DFT results

* La3Ti2N6(001) surface [No. 139]: r2SCAN meta-GGA surface energy per unit area 1.08 J/m²
* Sm3TmO6 [No. 148]: HSE06 hybrid DFT (remark: 4f levels left out) theoretical smallest direct gap 5.66 eV, theoretical E_gap with SO coupling 5.61 eV
* Rb2WF6 [No. 164]: r2SCAN meta-GGA V/N 16.6 A^3/atom
* Sc9Al3N2(10-12) surface [No. 164]: r2SCAN meta-GGA surface energy per unit area 1.57 J/m²